First-principles data

crystal & symmetry & theory & remark & E$_{form}$ [eV per atom] \\
\hline
HfNb$_2$WO$_8$ & Pmmm & DFT (r2SCAN) & doubtful: it includes the strain energy of another functional's geometry & -2.71 \\
AlIn$_2$P$_2$As & Cm & PBE+D3(BJ) & doubtful: it includes the strain energy of another functional's geometry & -0.28 \\
GeSb$_2$Se$_2$Te$_2$ & R3m & rVV10 & doubtful: it includes the strain energy of another functional's geometry & -0.14 \\
Na$_2$Li$_2$ScNbN$_4$ & Pm & DFT (PBEsol) & - & -0.86 \\